DFT results

HISS run on O-deficient site (V_O) with 2 H added, close to the a-Al2O3/a-InGaZnO4 interface, 1.4 Å into the a-Al2O3 from interface 2 (remark: one site in one model; a nearby site is lower; a lower state of another sort isn't counted; a lower structure may be missing; the passivant doesn't stay bonded at the defect; includes a wider rearrangement of the stack; an unsure charge correction; not checked against measurements) finished: passivation reaction energy referenced to H2 molecules, with the Fermi level at mid-gap of amorphous InGaZnO4 (negative = exothermic) = -3.57 eV